First-principles data

H3GaNF3 (Aem2), under biaxial strain of +2.25% in the (010) plane, other dimensions fixed; DFT (PBEsol) (remark: doubtful); directional harmonic mean hole mass ⟨1/mh*⟩⁻¹: 3.914 m0
Cs2NaNF6 (Fm-3m); DFT-LDA (remark: doubtful); directional harmonic mean hole mass ⟨1/mh*⟩⁻¹: 6.317 m0
β-cristobalite silica (I-42d), under biaxial strain of -2.4% in the (100) plane; HSE06 hybrid DFT (remark: doubtful: two programs disagree under PBEsol); directional harmonic mean hole mass ⟨1/mh*⟩⁻¹: 3.326 m0
ordered Ga0.2Al0.8P0.2As0.8 (R3m), using the InAl4PAs4 cell parameters; HLE17; directional harmonic mean hole mass ⟨1/mh*⟩⁻¹: 0.250 m0
C6F4Br2 (P21/c); r²SCAN+D3(BJ)-ATM; directional harmonic mean hole mass ⟨1/mh*⟩⁻¹: 2.366 m0
C2HgN2Se2 (C2/m); DFT-LDA; directional harmonic mean hole mass ⟨1/mh*⟩⁻¹: 0.668 m0
GaAlBP3 (Imm2), on the lattice of InAlBP3; EV93; directional harmonic mean hole mass ⟨1/mh*⟩⁻¹: 0.295 m0
C6H6BFO2 (P2_1/c), under biaxial strain of +2% in the (010) plane; rVV10 (remark: doubtful: two programs disagree under rVV10); directional harmonic mean hole mass ⟨1/mh*⟩⁻¹: 3.885 m0